C-type (bixbyite) In₂O₃(111) without adsorbates, O atom (bonded to C, and to In of the surface; accepting an H bond from O) of intact adsorbed hexafluoroacetylacetone (enol), adsorbate coverage of 0.56 per nm² by PBEsol ΔSCF on r2SCAN+rVV10 geometries (remark: not checked against measurements) -> core-level O 1s binding-energy shift relative to O bonded to C in gaseous Hhfac -2.16 eV
amorphous Al₂O₃/amorphous InGaZnO₄ heterostructure, O atom (bonded to 3 Al at 1.73 to 1.90 Å; 4.3 Å from the defect's centre; 2.1 Å into the amorphous Al2O3 from the interface) at an O vacancy with 2 N in place of 2 O beside it (charge 0; 0.6 Å into the amorphous InGaZnO4 from the interface) in a stack by PBEsol ΔSCF on HSE06 geometries (remark: atoms' shifts narrowly missed their lab check; one small model of the interface; includes a wider rearrangement of the stack) -> O 1s binding energy shift with respect to the same atom without the defect 0.05 eV, initial-state contribution to the O 1s core-level shift relative to the same atom without the defect 0.16 eV, final-state component of the O 1s CLS vs. the same atom in the defect-free cell -0.11 eV
Hf₀.₅Zr₀.₅O₂ (orthorhombic, (100) orientation) on SiO₂ (amorphous), O atom (bonded to 1 O at 1.45 Å, 1 Al at 1.98 Å and 1 Zr at 2.07 Å; bonded to the added Al; 1.6 Å into the orthorhombic Hf0.5Zr0.5O2 from the interface) at an O vacancy with 2 Al in place of Hf and Zr beside it (charge +2; 1.2 Å into the orthorhombic Hf0.5Zr0.5O2 from the interface) in a stack by HSE06 ΔSCF (remark: atoms' shifts narrowly missed their lab check; one small model of the interface; the alloy is an ordered stand-in) -> O 1s binding energy shift with respect to the same atom without the defect 3.64 eV
amorphous HfO₂/amorphous In₃GaZn₂O₈ heterostructure, O atom (bonded to 3 Hf at 2.04 to 2.16 Å; 6.0 Å into the amorphous HfO2 from the interface) in a stack by PBEsol ΔSCF on HSE06 geometries (remark: atoms' shifts narrowly missed their lab check; one small model of the interface) -> oxygen 1s binding energy minus its average over the interior of the amorphous HfO₂ layer -0.34 eV, initial-state O 1s core-level shift with respect to the average line position inside the a-HfO₂ -0.32 eV, final-state (relaxation) component of the O 1s chemical shift referenced to the mean peak position inside the amorphous HfO₂ -0.02 eV